Formula, Space group, System, Theory, Remark, Result
GaF3(01-12) at its fivefold site, -, "reaction Ga(OCH3)2* + F* → Ga vacancy + GaF(OCH3)2(g) at a top Ga atom (originally bonded to 5 F), 2.01 nm² cell", ωB97M-V//r²SCAN+rVV10, not checked against measurements; a state may be metastable, energy cost of releasing the etch product from the surface into the gas phase 5.11 eV
Ag-doped Rh Σ5 (310)[001] symmetric tilt grain boundary (fcc), -, one impurity atom per 0.91 nm², r2SCAN, only its sign was checked against measurements, "ΔW_sep per solute atom (Rice-Wang), as-cleaved solute site, negative for embrittlement -0.48 eV; areal change in separation energy caused by the solute, with no solute rearrangement to other sites on the fracture surface -0.08 J/m^2"
reaction IrCl(CO)3(g) + 1/4 [AlH(CH3)2]2(g) → Ir(s) + 1/2 Al(CH3)Cl2(g) + 3 CO(g) + 1/2 CH4(g), -, -, ωB97M-V with measured sublimation enthalpies, this method missed its lab check, enthalpy of reaction at 298 K -0.22 eV
gaseous Si(vinyl)Cl3, -, name: trichloro(vinyl)silane, ωB97M-V//ωB97X-D3(BJ), -, carbon 2p content of the orbital vacated by vertical electron removal 83 %; chlorine 3p content of the orbital vacated by vertical electron removal 14 %; rms radius of the hole orbital for vertical ionization 1.7 Å
Au atom occupying an Ti site in amorphous TiN, -, site-averaged, RPBE on r²SCAN geometries, not checked against measurements; a learned potential made the glass; some hops differ from the host atom's; other atoms move most in some hops; some hops don't start from their lowest state; sites were chosen for an easy hop of the host's atom, "difference in vacancy-mediated diffusion activation energy from Ti self-diffusion, taken as barrier difference less vacancy binding energy -0.95 eV"
hydroxylated (101) face of α-cristobalite SiO2 with 4.9 OH nm⁻² present as single silanols, -, "band of the O-H stretch of OH bonded to Si (one mode per cell) at the reacting site after the step O-HfCl3* + H2O → O-HfCl2(OH)* + HCl (earlier: HfCl4 binds at O-H and loses Cl as HCl), supercell cross-section 1.6 nm²", r²SCAN+rVV10, not checked against measurements; the product may have lower forms, IR intensity per cell from the dynamic dipole normal to the surface 6.8 km/mol
"polar orthorhombic (Pca2_1) ZrO2, Al on 3.12% of cation sites, Gd on 3.12% of cation sites, compensating O vacancies on 1.56% of O sites", -, "all stresses relaxed to zero, one SQS model Zr30AlGdO63, homogeneous (not domain-wall) switching with polar and spacer layers swapped", r²SCAN+rVV10, -, anion switching displacement relative to the cations (mean) 0.487 Å; effective anion charge averaged over the switching path -1.96 e
orthorhombic Ca7Tl3N2, "Cmmm, No. 65", "at the r2SCAN equilibrium geometry, lattice constants ordered c < a < b", PBEsol + Boltzmann transport with a constant mean free path, the same calculation in r2SCAN missed its lab check; may not be converged; so anisotropic that a polycrystal's value can lie far from the mean, apparent carrier conc. n_Hall at 295 K (from magnitude of avg. RH) 1.26 ×10²² cm⁻³; Hall mobility per nm of mean free path at 295 K 2.14 cm2/V·s
AlB2-type HfB2, "P6/mmm, No. 191", -, RPBE + Boltzmann transport with electron-phonon scattering, the same calculation in r2SCAN missed its lab check, "ρph along the a axis at 295 K 4.82 μΩ cm; electrical resistivity due to phonon scattering at 295 K, current along c 5.94 μΩ cm; electron-phonon resistivity ρe-ph at 295 K (inverse of the orientationally averaged conductivity) 5.14 μΩ cm; carrier mean free path of the electrons at 295 K, as the ρλ product over the electron-phonon resistivity 43.1 nm"
single N-for-O substitution in an amorphous oxide with cation composition In:Ga:Zn = 1:2:1, -, "charge +1, as N bonded to an O, with O bonded to Ga at 1.89 Å, Zn at 2.39 Å, In at 2.61 Å, and N bonded to Ga at 1.94 Å, Zn at 2.05 Å, In at 2.10 Å", r2SCAN, a learned potential made the glass, oxygen–nitrogen bond length 1.521 Å; highest harmonic vibrational frequency of the defect atoms (host fixed) 801 1/cm; Bader charge q_Bader of that O -0.90 e; Bader charge q_Bader of that N -0.92 e
homogeneous gas reaction in which ReF6 and Si2H6 swap ligands to yield ReHF5 and SiH3SiH2F, -, -, PW6B95-D3(BJ)//ωB97X-D3(BJ), not checked against measurements; strong spin-orbit coupling is left out, ΔrH(298 K) -30.3 kJ mol⁻¹
gaseous TaH2⁻, -, "triplet, anion of: tantalum dihydride", r²SCAN-D4//ωB97X-D3(BJ), "the singlet is spin-contaminated, so the true gap is probably about twice this; a ground state's spin is unsure", ΔE_elec(singlet − triplet) 0.09 eV
the reaction Mo((CH3)3CN)2(N(CH3)2)2(g) + 6 AlH3(N(CH3)3)(g) → Mo(s) + 6 AlH2(N(CH3)2)(g) + 4 N(CH3)3(g) + 3 C2H6(g), -, -, optB88-vdW//rev-vdW-DF2, "this method missed its lab check, putting depositions too far uphill", ΔE_elec of reaction 1.06 eV; ΔG at 200 °C with each gas at 1 bar -3.47 eV; ΔG at 300 °C with each gas at 1 bar -4.40 eV; ΔG at 400 °C with each gas at 1 bar -5.32 eV
amorphous In-Ga-Zn oxide (In:Ga:Zn = 5:1:3), -, "O atom (bonded to 3 In; 3.84 Å from the defect) at interstitial H (charge -1; as H on metal; nearest metals In at 2.0 Å, In at 2.0 Å, Zn at 2.4 Å, Zn at 2.8 Å and In at 3.6 Å)", r2SCAN, "not checked against measurements; a learned potential made the glass; usually not the lowest form at this charge; without the cell's charged background, about 0.2 eV higher per unit of positive charge; with the core hole its sign may differ", "O 1s BE shift (initial state only) vs. mean O BE of the defect-free film -0.16 eV; O 1s binding energy shift in the initial-state approximation, relative to the same atom without the defect 0.04 eV"
polar orthorhombic (Pca21) Hf0.5Zr0.5O2, -, "clamped to the polar phase's (001) plane at +3% biaxial strain, in its own lowest orientation, one quasi-random Hf16Zr16O64 cell", r²SCAN+rVV10, -, "volume per cation 34.75 Å³; (σxx + σyy)/2 with z along the plane normal, tensile positive 9.2 GPa"
amorphous InGaZnO4, -, "O atom (bonded to 2 In and 1 Ga; to 2 In, 1 Ga and 1 Zn without the defect; 1.95 Å from the defect) at an O vacancy (charge +2; the missing O was bonded to 1 In, 1 Ga and 1 Zn; nearest metals In at 2.1 Å, Zn at 2.2 Å, Ga at 2.4 Å, Zn at 2.9 Å and Zn at 3.0 Å)", LAK on r²SCAN geometries, such values missed their lab check; a learned potential made the glass, ¹⁷O QCC (C_Q) 5.73 MHz